First-principles data

aluminum antimonide AlSb in I-4m2; LDA; mean density of states in a window of roughly ±0.2 eV centred on EF: 0.395 states/eV per atom; ⟨vF⟩: 11.29 10⁵ m/s
BaCdAs2O7 in P-1, +3% isotropic strain within the (001) plane; PBEsol; first-shell As bond distance (max.): 1.791 Å; lattice strain Δd/d0 of the (001) planes: -2.378 %
NiCuAl2 in P4/mmm, +0.5% biaxial strain in the (100) plane; MACE-MPA-0 (machine-learned potential); strain energy Es: 0.229 meV atom⁻¹; average of the two in-plane principal stresses (tension taken as positive): 0.595 GPa
lithium gold copper selenide LiAu2CuSe2 in P-6m2; PBE; ΔHf: -0.12 eV/atom
Ga2Sb3N4As in Imm2; LDA; ΔHf: -0.07 eV/atom
ordered HgSe0.5Te0.5 in P-4m2, shear strain of +3.6% between the [110] and [001] directions; Stillinger-Weber (force field) (remark: without LO-TO splitting); highest optical phonon frequency at Γ: 205 1/cm
zirconium molybdenum nitride ZrMoN2 in R-3m, shear strain of +2.25% between the [0001] and [11-20] directions; PBE; calculated band gap: 0.00 eV
tantalum molybdenum telluride TaMoTe4 in P-3m1; rev-vdW-DF2 (remark: doubtful); mean density of states in a window of roughly ±0.4 eV centred on EF: 0.434 states/eV per atom